Calculated properties

According to r2SCAN, Sb_Si at the coincidence-site interface between C54 TiSi$_{2}$(001) and TiN(111) terminated by Ti (substituting on the most open Si site, one solute atom per 1.38 nm², matched at 7:19 surface cells, rotated by 4.2°, TiN strained by -3.1% and -3.6%, with a the shortest axis and c the longest) (remark: not checked against measurements; an idealized interface, with no sites tried inside the TiN; may not be fully relaxed; the host has moments that may be an artifact; the interface was relaxed in a higher electronic state) has a segregation energy relative to a substitutional site in bulk TiSi$_{2}$ (negative = favorable segregation) of -0.51 eV.